DFT results

crystal & symmetry & system & functional & remark & result \\
\hline
tetragonal Ti-Ga-Sn compound Ti$_{4}$Ga$_{5}$Sn(110) slab & No. 83 & 13.4 Å thick layer & DFT (PBEsol) & - & density of states within about 0.2 eV of the Fermi level 0.799 states/eV per atom \\
Ba3AuAg3 & - & (100) film, about 11 Å thick (on the ordered crystal's own axes) & DFT (PBEsol) & - & density of states within about 0.2 eV of the Fermi level 0.619 states/eV per atom \\
Ta-W-Mo compound TaWMo$_{2}$ & - & (010) film, approximately 9 Å thick, indexed in the ordered unit cell, with Ru on the outermost Mo sites & DFT (PBEsol) & - & density of states within about 0.2 eV of the Fermi level 0.952 states/eV per atom \\
monoclinic platinum niobium telluride (PtNb$_{2}$Te$_{6}$) & No. 12 & sheet, 1-layer-thick film & vdW-DF-C09 & - & density of states within about 0.2 eV of the Fermi level 0.242 states/eV per atom \\
orthorhombic Pt-Pd-Sn compound PtPd$_{8}$Sn$_{2}$(001) slab & No. 71 & 5.9 Å thick layer & hybrid DFT (HSE06) & doubtful & density of states within about 0.2 eV of the Fermi level 0.431 states/eV per atom \\
hexagonal yttrium copper aluminum silicide (Y$_{3}$CuAl$_{3}$Si$_{2}$) & No. 189 & (10-10) surface plane, 17.8 Å thick layer & HISS & - & density of states within about 0.2 eV of the Fermi level 0.310 states/eV per atom \\
trigonal Co-Ag-Cu compound Co$_{3}$AgCu$_{2}$(11-20) slab & No. 156 & 7.7 Å thick layer & optB88-vdW & - & density of states within about 0.2 eV of the Fermi level 0.893 states/eV per atom; spin polarisation near the Fermi level -61.52 %; largest spin moment on one atom 1.865 μB \\
ScPd2Cu & I4/mmm & (100) surface, 6.0 Å film & hybrid DFT (HSE06) & doubtful & density of states within about 0.2 eV of the Fermi level 0.293 states/eV per atom \\
TaPd & P4/nmm & - & MGGAC & - & density of states within about 0.2 eV of the Fermi level 0.504 states/eV per atom; mean Fermi velocity 5.008 10⁵ m/s \\
magnesium manganese germanide (MgMnGe) & - & (100) film, ~8 Å thick & DFT (r2SCAN) & - & density of states within about 0.2 eV of the Fermi level 0.618 states/eV per atom; spin polarisation near the Fermi level -25.98 %; largest spin moment on one atom 3.506 μB \\
Ca-Mg-In compound Ca$_{2}$MgIn$_{6}$ & - & (10-10) film, approximately 11 Å thick, indexed in the ordered unit cell, with Ga on the outermost In sites & OFR2 & - & density of states within about 0.2 eV of the Fermi level 0.389 states/eV per atom \\
rhombohedral Ru-Co-Pt-Al compound RuCo$_{2}$PtAl$_{4}$(11-20) slab & No. 166 & 6.2 Å thick layer & DFT (PBEsol) & - & density of states within about 0.2 eV of the Fermi level 0.696 states/eV per atom \\
monoclinic Ag-Cu compound Ag$_{5}$Cu & No. 8 & - & N12 & - & density of states within about 0.2 eV of the Fermi level 0.267 states/eV per atom \\
tetragonal Hf-Au compound Hf$_{3}$Au$_{5}$(110) slab & No. 123 & 12.4 Å thick layer & DFT-LDA & - & density of states within about 0.2 eV of the Fermi level 0.608 states/eV per atom \\
BaRuIrAs2 & I-4m2 & (100) surface, 6.1 Å film & DFT (r2SCAN) & - & density of states within about 0.2 eV of the Fermi level 0.510 states/eV per atom \\
hexagonal scandium silver germanide (ScAgGe) & No. 187 & - & optPBE-vdW & - & density of states within about 0.2 eV of the Fermi level 0.299 states/eV per atom \\
RhPt2 & I41/amd & (001) surface, 5.8 Å film & DFT (r2SCAN) & - & density of states within about 0.2 eV of the Fermi level 1.861 states/eV per atom \\
scandium manganese arsenide (Sc$_{6}$MnAs$_{2}$) & - & (10-10) film, approximately 12 Å thick, indexed in the ordered unit cell, with La on the outermost Sc sites & hybrid DFT (HSE06) & - & density of states within about 0.2 eV of the Fermi level 0.313 states/eV per atom; spin polarisation near the Fermi level 27.55 %; largest spin moment on one atom 3.428 μB \\
trigonal Sr$_{2}$Ag$_{2}$PBi & No. 156 & - & N12 & - & density of states within about 0.2 eV of the Fermi level 0.090 states/eV per atom \\
monoclinic Ta-Nb compound Ta$_{9}$Nb$_{2}$(110) slab & No. 12 & 8.9 Å thick layer & DFT (r2SCAN) & - & density of states within about 0.2 eV of the Fermi level 1.133 states/eV per atom \\
tetragonal Nb-V-W compound NbV$_{5}$W$_{4}$(110) slab & No. 123 & 4.3 Å thick layer & hybrid DFT (HSE06) & - & density of states within about 0.2 eV of the Fermi level 1.025 states/eV per atom \\
Ca4S3 & R-3m & (10-11) surface, 10.2 Å film & DFT-LDA & - & density of states within about 0.2 eV of the Fermi level 0.381 states/eV per atom \\
La6Ag2Zn & P-3m1 & (11-20) surface, 10.9 Å film & hybrid DFT (HSE06) & - & density of states within about 0.2 eV of the Fermi level 0.899 states/eV per atom \\
half-Heusler YbPtSb(110) slab & - & 11.5 Å thick layer & DFT (PBEsol) & - & density of states within about 0.2 eV of the Fermi level 5.565 states/eV per atom \\
tetragonal hafnium telluride (Hf$_{5}$Te$_{4}$) & No. 87 & (101) surface plane, 10.5 Å thick layer & SOGGA & - & density of states within about 0.2 eV of the Fermi level 0.691 states/eV per atom \\
monoclinic Ag-Cu compound Ag$_{8}$Cu(001) slab & No. 12 & 10.7 Å thick layer & WC & doubtful & density of states within about 0.2 eV of the Fermi level 0.285 states/eV per atom \\
Au8Ge & I4/mmm & (110) surface, 18.5 Å film & DFT (PBEsol) & - & density of states within about 0.2 eV of the Fermi level 0.376 states/eV per atom \\
Ag2CuAl2 & R3m & (11-20) surface, 8.6 Å film & DFT (r2SCAN) & - & density of states within about 0.2 eV of the Fermi level 0.330 states/eV per atom \\
Hf6Fe5Ni & Immm & (001) surface, 13.2 Å film & HISS & - & density of states within about 0.2 eV of the Fermi level 0.472 states/eV per atom \\
tetragonal V-Cr-Ir compound V$_{4}$CrIr$_{5}$(101) slab & No. 123 & 10.7 Å thick layer & DFT (PBEsol) & - & density of states within about 0.2 eV of the Fermi level 0.999 states/eV per atom \\
Sr-Mg-Zn compound Sr$_{4}$Mg$_{3}$Zn$_{2}$ & - & (110) film, approximately 8 Å thick, indexed in the unit cell of the ordered structure & mBEEF & - & density of states within about 0.2 eV of the Fermi level 0.924 states/eV per atom \\
corundum-type V$_{2}$O$_{3}$(11-20) slab & No. 167 & 4.8 Å thick layer & DFT (PBEsol) & - & density of states within about 0.2 eV of the Fermi level 0.554 states/eV per atom; spin polarisation near the Fermi level 56.67 %; largest spin moment on one atom 0.991 μB \\